TiFeAs (P-62m) was studied in PET-OMat-S (machine-learned potential), where its elastic stiffness c44 equals 85.21 GPa, its Poisson's ratio νH in the Hill approximation equals 0.302, its longitudinal acoustic velocity (polycrystalline average) equals 5.358 km s⁻¹, its transverse wave speed cT in a polycrystalline solid equals 2.852 km s⁻¹ and its Debye temperature ΘD from the average sound velocity equals 397.2 K.